DFT results

PBE0 run on orthorhombic Li₂TiSiO₅ in Pnma finished: calculated band gap Eg = 6.06 eV
r2SCAN+U with the gap of HSE06, with independent particles run on tetragonal ScV₂O₄ in I4₁/amd finished: k (film, λ = 365 nm) = 0.32, real part of the film's complex refractive index at 365 nm = 2.36
DFT-r2SCAN run on orthorhombic Sr₇Pb₃N₂(010) slab in Cmmm finished: surface energy γ = 0.64 J m⁻²
r2SCAN+rVV10 run on C15 HfW₂ in Fd-3m finished: plasma energy along the a direction = 4.71 eV, Drude plasma frequency for E ∥ b = 4.71 eV, c-axis plasma energy ħω_p = 4.71 eV, maximum plasma frequency over all directions = 4.71 eV
r2SCAN with the gap of G0W0 from r2SCAN, with independent particles run on trigonal Ba₃Si₆O₉N₄ in P3, gap: G0W0, wavelength: 365, pitch: 164, height: 292 finished: real part of the film's complex refractive index at 365 nm = 1.74, k (film, λ = 365 nm) = 0.00
DFT-r2SCAN run on monoclinic ScHf₂N₃ in C2/m finished: energy width ΔE of the transparent range above the lowest plasmon resonance = 0.19 eV, width of the hyperbolic energy window = 0.00 eV, C* = 34, L* colour parameter = 96, a* = -12, CIELAB b* = 32
DFT-r2SCAN run on orthorhombic Sr₂ZnS₃ in Pnma finished: ε∞ (r2SCAN) = 4.86
DFT-r2SCAN run on Sr3Y2Ge3O12 in Ia-3d, (110) surface finished: ionization potential = 4.84 eV
DFT-r2SCAN run on olivine Mg₂GeO₄ finished: lattice thermal conductivity along the a axis at room temperature from the Boltzmann transport equation with r2SCAN = 5.31 W/mK, phonon thermal conductivity along b at room temperature from r²SCAN Boltzmann transport calculations = 9.01 W/mK, lattice contribution to the c-axis thermal conductivity at room temperature from Boltzmann transport theory at the r2SCAN level = 10.09 W/mK, phonon MFP at 50% of cumulative κL at room temperature from the Boltzmann transport equation with r2SCAN = 34.9 nm, average LTC at room temperature excluding isotope scattering, from r2SCAN Boltzmann transport calculations = 8.37 W/mK, four-phonon scattering fraction for heat-carrying modes at room temperature from the Boltzmann transport equation with r2SCAN = 5.9 %
DFT-r2SCAN run on grossite CaAl₄O₇ finished: lattice thermal conductivity along the a axis at room temperature from the Boltzmann transport equation with r2SCAN = 8.85 W/mK, phonon thermal conductivity along b at room temperature from r²SCAN Boltzmann transport calculations = 7.99 W/mK, lattice contribution to the c-axis thermal conductivity at room temperature from Boltzmann transport theory at the r2SCAN level = 11.82 W/mK, phonon MFP at 50% of cumulative κL at room temperature from the Boltzmann transport equation with r2SCAN = 39.0 nm, average LTC at room temperature excluding isotope scattering, from r2SCAN Boltzmann transport calculations = 9.72 W/mK, four-phonon scattering fraction for heat-carrying modes at room temperature from the Boltzmann transport equation with r2SCAN = 6.5 %
DFT-r2SCAN run on hexagonal TiV₂GaC₂(20-21) slab in P6₃/mmc finished: surface energy γ = 2.23 J m⁻²
Boltzmann equation in r2SCAN run on BaHgS2 in Pmc21 finished: proportion of κL due to wave-like phonon tunnelling at room temperature (Boltzmann equation, r2SCAN) = 13.00 %, anisotropy factor κ_lat(max)/κ_lat(min) at room temperature from the BTE with the r2SCAN meta-GGA = 1.76, lattice thermal conductivity along the least conductive direction at room temperature (BTE, r2SCAN) = 0.72 W/mK, average relative linewidth ⟨Γ/ω⟩ at room temperature from the r2SCAN phonon Boltzmann equation = 4.00 %, κl,avg at room temperature (r²SCAN) = 1 W/mK
r2SCAN+DMFT at 600 K with no U on the anions run on trigonal Hf₂TiN₃ in P-3m1, double counting: following, bands: r2scan, kelvin: 600, wavelength: 5000 finished: band gap in the paramagnetic state (DMFT optics) = 0.0 eV, reflectivity at 5000 nm (DMFT) = 97 %, DMFT absorption coefficient at 5000 nm = 72.2 per μm, ratio of DMFT to DFT optical spectral weight up to 0.5 eV = 101 %, α_sol (flat surface, DMFT) = 18.6 %, light transmittance τv (metal film, thickness 10 nm, DMFT) = 57 %
DFT-r2SCAN run on Y3InO6 in Ia-3 finished: modulus of rigidity = 60 GPa, Young's modulus (Y) = 159 GPa
DFT-r2SCAN run on Ni2TiO4 in Fd-3m finished: theoretical density = 5.29 g/cm3, energy relative to competing phases = 0 meV per atom, cohesive energy Ec = 5.72 eV atom⁻¹
the bands' velocities (r2SCAN, with PBEsol's spin-orbit correction) run on orthorhombic Hf₃GeN in Cmcm finished: r²SCAN intraband plasma frequency with spin-orbit coupling correction, if any = 3.27 eV
DFT-r2SCAN run on tetragonal ordered HgTe₀.₇₅S₀.₂₅(001) slab in P-4m2 finished: surface energy γ = 0.13 J m⁻²
DFT-r2SCAN run on Ca4SiO6 in R-3c, (10-10) surface finished: ionization potential = 5.08 eV
DFT-r2SCAN run on orthorhombic ScSbTe(001) slab in Pnma (remark: perhaps lowered by a distortion) finished: surface energy γ = 0.51 J m⁻²
DFT-HSE06 run on K2Cd3Te4 in Pnma finished: calculated minimum direct energy gap = 2.36 eV
DFT-r2SCAN run on orthorhombic Ti₃SnN(011) slab in Cmcm finished: surface energy γ = 1.80 J m⁻²
Boltzmann equation in r2SCAN run on monoclinic Hg₂Ge₂AsP₃ in C2 (remark: without scattering by electrons) finished: anisotropy factor κ_lat(max)/κ_lat(min) at room temperature from the BTE with the r2SCAN meta-GGA = 1.11, lattice thermal conductivity along the least conductive direction at room temperature (BTE, r2SCAN) = 1.88 W/mK, κl,avg at room temperature (r²SCAN) = 2 W/mK
DFT-r2SCAN run on rhombohedral Ca₆Cr₂N₆H in R-3 (remark: the magnetic order is undecided) finished: net magnetic moment μ = 0.00 μB per atom
DFT-r2SCAN run on tetragonal Ag₂ZnSiTe₄(102) slab in I-4 finished: surface energy γ = 0.34 J m⁻²
DFT-HSE06 run on carlfriesite (CaTe₃O₈) finished: lattice thermal conductivity along the most conductive direction at room temperature from the Boltzmann transport equation with HSE06 = 6.02 W/mK
r2SCAN with the gap of HSE06, with independent particles run on monoclinic Sr₂Ti₆O₁₃ in C2/m finished: k (film, λ = 248 nm) = 0.37, real part of the film's complex refractive index at 248 nm = 2.72
DFT-HSE06 run on rhombohedral YGaO₃ in R-3 finished: lattice thermal conductivity along the most conductive direction at room temperature from the Boltzmann transport equation with HSE06 = 6.03 W/mK
DFT-r2SCAN run on trigonal DyTh₃Pd₁₂ in P-3m1 finished: E_form = -0.98 eV atom⁻¹
DFT-r2SCAN run on monoclinic Ti₆N₅(131) slab in C2/m finished: work function Φ = 2.88 eV
r2SCAN+DMFT at 600 K with a fixed double counting run on monoclinic FeGe finished: sensitivity of the electrical resistivity to a factor-of-ten decrease in the assumed scattering rate = 14 %, paramagnetic DMFT electronic thermal conductivity at 600 K = 11.1 W/mK
DFT-r2SCAN run on tetragonal Y₄ThN₄ in I4/m finished: modulus of rigidity = 81 GPa, Young's modulus (Y) = 201 GPa
DFT-r2SCAN run on SrBe3O4 in P-62c, (10-11) surface finished: surface energy γ = 1.32 J m⁻²